DFT results

At the r2SCAN ΔSCF level, an O atom (neighbours Zn at 2.01 Å (which has 4 O), Zn at 2.06 Å (4 O), In at 2.21 Å (5 O), In at 2.22 Å (5 O)) in amorphous InGaZnO4 cooled from the melt at 270 K/ps (sample 8, generated by quenching, no defect introduced) (remark: not checked against measurements; a learned potential made the glass) shows an O 1s core-level shift (CLS) from the mean O binding energy in the pristine film of 0.31 eV.